Computed values

Q: What does MACE-MPA-0+D3(BJ) (machine-learned potential) give for BaSrHfTiO6 in Pmmm?
A: The energy relative to the P42/mmc order is -2.042 meV/atom.